Crystal  Space group  System  Theory  Remark  Result
Pt2SnBi  -  (001) film, about 15 Å thick ({10-10} on the underlying hexagonal axes), with As for the outermost Bi  N12  doubtful  density of electronic states g(E) within roughly 0.2 eV on either side of the Fermi level 0.527 states/eV per atom
ZrTi2N3  P-3m1  neutral Zr vacancy, 48-atom cell  GAM  -  density of electronic states g(E) within roughly 0.4 eV on either side of the Fermi level 0.394 states/eV per atom